First-principles data

- trigonal TaMo3SeTe7 (No. 156): MS2 (remark: doubtful: it includes the strain energy of another functional's geometry) formation energy -0.35 eV/atom
- trigonal HfGeSi2O8 (No. 156): r2SCAN meta-GGA formation energy -2.75 eV/atom
- Ge2ZrTiO6 (P4/mmm): MACE-MPA-0 (machine-learned potential) formation energy -2.09 eV/atom
- cubic ZnFe2Se4 (No. 227): PET-OMat-S (machine-learned potential) (remark: not the ground state) formation energy -0.29 eV/atom